When a neutral Mg-on-Hg antisite in MgHgS2 [R-3m] (28-atom cell, from the pure elements) is calculated with PET-OMAD-S (machine-learned potential), the defect formation energy is -0.86 eV.

We ran DFT-r2SCAN on Ge incorporated on the O sublattice (Ge<sub>O</sub>) (3-fold site) in CaCu<sub>2</sub>O<sub>3</sub> [Pmmn, orthorhombic] (1 out of 24) and found that its density of states within about 0.4 eV of the Fermi energy is 0.261 states/eV per atom.

We ran DFT-PBEsol on neutral H in an interstitial position (H<sub>i</sub>) in TaIr<sub>7</sub> [Fm-3m, cubic] (32-atom simulation cell) and found that its density of states within about 0.4 eV of the Fermi energy is 0.709 states/eV per atom.

When ZrBi(001) [P4/nmm, tetragonal] (thickness t = 12.5 Å) is calculated with PET-OMAD-S (machine-learned potential), the surface energy γ is 0.29 J/m2.

When a neutral Zn-on-Bi antisite (Zn<sub>Bi</sub>) in AgZnBi [C2/m, monoclinic] (24-atom simulation cell) is calculated with DFT-HSE06, the density of states within about 0.4 eV of the Fermi energy is 0.227 states/eV per atom.

When IrIn<sub>2</sub>O<sub>6</sub>(001) [Pnnm, orthorhombic] (thickness t = 13.1 Å) is calculated with optB88-vdW, the electron work function is 5.19 eV.

We ran DFT (LDA) on V substituting for Cr in Sc2CrC2 [C2/m] (1 in 6) and found that its density of states within about 0.4 eV of the Fermi energy is 0.631 states/eV per atom.

We ran BEEF-vdW on FePdAl<sub>2</sub> [P4/mmm, tetragonal] and found that its density of states within about 0.2 eV of the Fermi energy is 0.259 states/eV per atom and its avg. Fermi velocity v<sub>F</sub> is 5.276 10⁵ m/s.

When the (100) surface of Ru3RhAl4 [I4/mmm] (4.2 Å film) is calculated with DFT (LDA), the electron work function is 4.89 eV.

When a neutral Mg-on-As antisite (Mg<sub>As</sub>) (6-fold site) in MgRu<sub>6</sub>As<sub>4</sub> [P-6m2, hexagonal] (33-atom simulation cell) is calculated with DFT-r2SCAN, the average outward displacement of the defect's nearest neighbors is 0.100 Å and the largest atomic shift in the host crystal is 0.135 Å.

We ran DFT (LDA) on Hg substituting for Cu (site 1 of 2) in Cu3PSe4 [Pmn21] (1 in 12) (remark: doubtful: it includes the strain energy of another functional's geometry) and found that its energy of substitution is 0.75 eV.

When Cs4BaSrCd2As4 [I-42m] is calculated with B3LYP, the calculated band gap is 1.33 eV.

We ran DFT-HSE06 on BaAg<sub>2</sub>AlSe<sub>4</sub>(001) [I222, orthorhombic] (thickness t = 12.0 Å) and found that its electron work function is 5.97 eV.

We ran DFT-HSE06 on Sb incorporated on the Nb sublattice (Sb<sub>Nb</sub>) in fergusonite lutetium niobate [C2/c, monoclinic] (1 out of 4) and found that its calculated max. energy gap near E<sub>F</sub> is 4.945 eV and its calculated gap between the highest occupied and lowest unoccupied levels is 4.945 eV.

When Ga incorporated on the Al sublattice (Ga<sub>Al</sub>) (next to 9 Al and 3 Cu) in Ti<sub>4</sub>CuAl<sub>3</sub> [P3m1, trigonal] (1 out of 12) is calculated with DFT-r2SCAN, the lattice parameter a is 2.877 Å, the lattice parameter c is 17.94 Å, the average bond length at the dopant site (12 nearest neighbors) is 2.787 Å and the relative change in volume per atom is 0.071 %.

When Zr incorporated on the Sc sublattice (Zr<sub>Sc</sub>) in ScNi<sub>2</sub>P<sub>2</sub> [P-3m1, trigonal] (1 out of 6) is calculated with r2SCAN+SOC, the density of states within about 0.4 eV of the Fermi energy is 0.678 states/eV per atom.